Simulation summary

Q: What does ωB97M-V//ωB97X-D3(BJ) give for the gas-phase dissociation Nb(OEt)3⁺ → Nb(OEt)2 + OEt⁺ (rearranged) (remark: not checked against measurements)?
A: The ΔE of dissociation at 0 K is 4.83 eV.

Q: What does ωB97M-V//ωB97X-D3(BJ) give for the gas-phase dissociation GeMe3(OPh)⁺ → GeMe3 + OPh⁺ (remark: not checked against measurements)?
A: The ΔE of dissociation at 0 K is 4.43 eV.

Q: What does ωB97M-V//ωB97X-D3(BJ) give for the gas-phase dissociation AlMe3(C2H4)⁻ → AlMe2(C2H4) + CH3⁻ (remark: not checked against measurements)?
A: The ΔE of dissociation at 0 K is 3.24 eV.

Task: estimate the ωB97M-V//ωB97X-D3(BJ) result for the gas-phase dissociation Al(OH)⁺ → Al⁺ + OH (remark: not checked against measurements).
Answer: ΔE of dissociation at 0 K 2.27 eV

Q: What does ωB97M-V//ωB97X-D3(BJ) give for the gas-phase dissociation Ni(CO)2(PH3)⁺ → Ni(CO)2 + PH3⁺ (remark: not checked against measurements; unsure, as CCSD(T) disagrees; the double hybrid and the other functionals disagree)?
A: The ΔE of dissociation at 0 K is 4.04 eV.

Task: estimate the ωB97M-V//ωB97X-D3(BJ) result for bond cleavage in gaseous CuHCl⁻ yielding CuH⁻ and a neutral Cl atom (remark: not checked against measurements; the double hybrid and the other functionals disagree).
Answer: ΔE of dissociation at 0 K 5.60 eV

Q: What does ωB97M-V//ωB97X-D3(BJ) give for SiF(NH₃)⁺ → F⁺ + Si(NH₃) in the gas phase (remark: not checked against measurements)?
A: The ΔE of dissociation at 0 K is 17.62 eV.

Q: What does ωB97M-V//ωB97X-D3(BJ) give for the gas-phase dissociation HNEtMe⁺ → NHEt + CH3⁺ (parent molecule: ethylmethylamine) (remark: not checked against measurements)?
A: The ΔE of dissociation at 0 K is 5.10 eV.

Task: estimate the ωB97M-V//ωB97X-D3(BJ) result for the gas-phase dissociation BH2(NHMe)⁺ → BH(NHMe)⁺ + H (remark: not checked against measurements).
Answer: ΔE of dissociation at 0 K 1.33 eV

Q: What does ωB97M-V//ωB97X-D3(BJ) give for the unimolecular decomposition SF₂Br⁻ → Br⁻ + SF₂ in vacuum (remark: not checked against measurements)?
A: The ΔE of dissociation at 0 K is 0.82 eV.

Q: What does ωB97M-V//ωB97X-D3(BJ) give for the reaction LaH₂(NH₂)⁺(g, rearranged) → LaH(NH₂)⁺(g) + H(g) (remark: not checked against measurements)?
A: The ΔE of dissociation at 0 K is 1.64 eV.

Q: What does ωB97M-V//ωB97X-D3(BJ) give for the gas-phase dissociation TiCl2(NEt2)⁺ (rearranged) → TiCl(NEt2) + Cl⁺ (remark: not checked against measurements)?
A: The ΔE of dissociation at 0 K is 10.30 eV.

Task: estimate the ωB97M-V//ωB97X-D3(BJ) result for the unimolecular decomposition CuHCl⁻ → H⁻ + CuCl in vacuum (remark: not checked against measurements; the double hybrid and the other functionals disagree).
Answer: ΔE of dissociation at 0 K 4.13 eV

Task: estimate the ωB97M-V//ωB97X-D3(BJ) result for the gas-phase dissociation VCp⁺ → V + Cp⁺ (remark: not checked against measurements; unsure, as CCSD(T) disagrees; a ground state's spin is unsure).
Answer: ΔE of dissociation at 0 K 6.19 eV

Q: What does ωB97M-V//ωB97X-D3(BJ) give for the reaction HNCO⁺(g) → NCO⁺(g) + H(g) (parent molecule: isocyanic acid) (remark: not checked against measurements)?
A: The ΔE of dissociation at 0 K is 4.86 eV.

Q: What does ωB97M-V//ωB97X-D3(BJ) give for the gas-phase fragmentation [TeO₂(OH)]⁺ (rearranged structure) → O⁺ + TeO(OH) (remark: not checked against measurements)?
A: The ΔE of dissociation at 0 K is 7.00 eV.

Q: What does ωB97M-V//ωB97X-D3(BJ) give for the gas-phase dissociation AlMe(OtBu)⁺ → Al(OtBu) + CH3⁺ (remark: not checked against measurements)?
A: The ΔE of dissociation at 0 K is 4.91 eV.

Task: estimate the ωB97M-V//ωB97X-D3(BJ) result for WCl₃(OH)⁺ → Cl⁺ + WCl₂(OH) in the gas phase (remark: not checked against measurements).
Answer: ΔE of dissociation at 0 K 8.98 eV

Q: What does ωB97M-V//ωB97X-D3(BJ) give for the gas-phase dissociation SnCl2(NHMe2)⁺ → SnCl(NHMe2) + Cl⁺ (remark: not checked against measurements)?
A: The ΔE of dissociation at 0 K is 8.70 eV.

Q: What does ωB97M-V//ωB97X-D3(BJ) give for the gas-phase dissociation StBu⁺ (rearranged) → (CH3)2CS + CH3⁺ (parent molecule: tert-butanethiyl radical) (remark: not checked against measurements)?
A: The ΔE of dissociation at 0 K is 4.78 eV.

Task: estimate the ωB97M-V//ωB97X-D3(BJ) result for the gas-phase dissociation SiH2I2⁻ → SiHI2⁻ + H (remark: not checked against measurements).
Answer: ΔE of dissociation at 0 K 1.95 eV

Q: What does ωB97M-V//ωB97X-D3(BJ) give for the gas-phase dissociation MoCl5(OH)⁺ (rearranged) → MoCl5 + OH⁺ (remark: not checked against measurements)?
A: The ΔE of dissociation at 0 K is 5.94 eV.

Q: What does ωB97M-V//ωB97X-D3(BJ) give for the unimolecular decomposition SnFBr⁻ → F⁻ + SnBr in vacuum (remark: not checked against measurements)?
A: The ΔE of dissociation at 0 K is 3.12 eV.

Task: estimate the ωB97M-V//ωB97X-D3(BJ) result for the gas-phase dissociation BCl2(NHMe)⁺ → BCl(NHMe) + Cl⁺ (remark: not checked against measurements).
Answer: ΔE of dissociation at 0 K 8.58 eV